DFT results

CdCu$_{2}$SiS$_{3}$Te in Cm, monoclinic
functional: PBEsol+D3(BJ)
mean electron mass: 0.17 m_e

GaAlLi$_{2}$K$_{4}$P$_{4}$ in I222, orthorhombic, (001) biaxial strain, ε = +1.5%
functional: DFT-PBEsol
mean electron mass: 0.65 m_e

chalcopyrite copper gallium sulfide, uniaxial strain ∥ [100]: +1.5%, transverse dimensions constant
functional: DFT-HSE06
mean electron mass: 0.19 m_e
experiment: unstrained CuGaS2 (I-42d): electron mass = 0.13 m_e (phase-shift-difference)

Ga2S2Te in I41md, -3% biaxial strain in the (110) plane
functional: EV93
remark: doubtful
mean electron mass: 0.52 m_e

PbNiLuLi in F$\bar{4}$3m, cubic
functional: DFT-r2SCAN
mean electron mass: 0.62 m_e

MoLi$_{3}$O$_{3}$Cl$_{3}$ in R3, rhombohedral
functional: DFT-r2SCAN
mean electron mass: 4.67 m_e

Cd$_{2}$Mg$_{2}$Cs$_{4}$Sb$_{3}$As in Fmm2, orthorhombic, at p = 0.5 GPa
functional: DFT-r2SCAN
mean electron mass: 0.21 m_e

C$_{7}$H$_{8}$Se in P2$_{1}$, monoclinic
functional: r²SCAN+D3(BJ)
mean electron mass: 1.59 m_e

AuTlThSe$_{3}$ in Cmcm, orthorhombic
functional: LAK
mean electron mass: 0.50 m_e

InAl$_{3}$P$_{4}$S$_{12}$Se$_{4}$ in P1, triclinic
functional: DFT-r2SCAN
mean electron mass: 0.86 m_e

CaBa$_{2}$Te$_{3}$ in P$\bar{3}$m1, trigonal
functional: DFT-HSE06
mean electron mass: 0.36 m_e

Ga$_{2}$MgGeO$_{6}$ in R3, rhombohedral
functional: rSCAN
mean electron mass: 0.29 m_e

PbBeN$_{2}$ in I$\bar{4}$2d, tetragonal
functional: GLLB-SC
mean electron mass: 0.12 m_e

Tl2Ag2SeS in Ima2
functional: DFT-PBEsol
remark: doubtful: the gap is so narrow that the bands may be inverted
mean electron mass: 0.13 m_e

CrNa$_{3}$H$_{6}$ in C2/m, monoclinic
functional: DFT (LDA)
mean electron mass: 0.91 m_e

rhombohedral Al4C3 in R-3m, +2.4% shear strain between [1-100] and [11-20]
functional: mBJ
remark: doubtful
mean electron mass: 0.36 m_e